* reduced-density amorphous InGaZnO<sub>4</sub> (ρ = 5.53 g cm⁻³), O atom (bonded to 2 In and 2 Ga; 3.20 Å from the defect) at an O vacancy holding one H (charge +1; as H on metal; the missing O was bonded to 2 In and 1 Zn; nearest metals In at 2.1 Å, In at 2.1 Å, Zn at 2.7 Å, Zn at 3.6 Å and Zn at 3.6 Å): LAK on r2SCAN geometries (remark: such values missed their lab check; a learned potential made the glass) nuclear quadrupole coupling constant C_Q of ¹⁷O 1.56 MHz